zincblende indium phosphide (space group F-43m), Si interstitial defect by HSE06 (remark: the guest may have taken a host atom's site) → r_min(Si–P), charge state q = +4 2.28 Å, r_min(Si–P), charge state q = 0 2.27 Å